Computed values

We ran r2SCAN on Ti replacing Ru at the Σ7 (321) symmetric tilt boundary about [-111] in CsCl-type RuAl (solute on the Ru site 2.7 Å away from the interface plane, boundary area of 1.00 nm² per solute atom) (remark: not checked against measurements) and found that its E_seg relative to a substitutional site in bulk RuAl (negative if bound) is -0.32 eV. When a pair made of the H interstitial and Zn substituting for Al (H_i–Zn_Al) in AlN (aluminium nitride) (total spin moment of 1 μB in the +1 charge state and 0 μB in the 0 charge state) is calculated with HISS (remark: such barriers missed their lab check, and real ones can be far lower), the classical thermal barrier for hole capture from the 1D configuration-coordinate model, starting charge state 0 is 0.04 eV and the Marcus hole-capture barrier, q = 0 is 0.05 eV. We ran PBE0-D3(BJ)//ωB97X-D3(BJ) on the gas-phase dissociative ionization e⁻ + Zr(OMe)4(SMe2) → Zr(OMe)4⁺ + Me2S + 2 e⁻ (remark: not checked against measurements) and found that its thermochemical reaction threshold ΔE(0 K) is 9.21 eV. We ran RPBE//r2SCAN+rVV10 on the etch step (*Ge)GeBr3 + Br(g) → *Ge• + GeBr4(g) (Br• breaking the last Ge-Ge back bond; once the site has reacted with 2 HBr) on Ge(100)-(2×1), with one H on each dimer atom (1.28 nm² cell) (remark: r2SCAN+rVV10 missed its lab check on barriers; a barrierless path may exist; its electronic state is in doubt; semilocal DFT tends to lower or remove radicals' barriers) and found that its activation energy referenced to the starting configuration of the path is 0.14 eV and its reverse activation energy from the adsorbed products is 1.50 eV.